DFT results

Within a dielectric-dependent hybrid + spin-orbit coupling, La0.5Bi0.5Ga0.75In0.25O3/KTaO3 on La0.5Bi0.5Ga0.75In0.25O3(001) (remark: this method failed a lab check: barrier for electrons) is found to have a band offset CBM(KTaO₃) − CBM(La₀.₅Bi₀.₅Ga₀.₇₅In₀.₂₅O₃) of -0.970 eV. the GaSb–CdSe₁₋ₓTeₓ (x = 0.0625) heterointerface, (110) orientation, at the in-plane lattice constant of ZnTe was studied in HSE06 + spin-orbit coupling (remark: this method failed a lab check: barrier for electrons), where its band offset CBM(CdSe₀.₉₃₇₅Te₀.₀₆₂₅) − CBM(GaSb) equals -0.677 eV.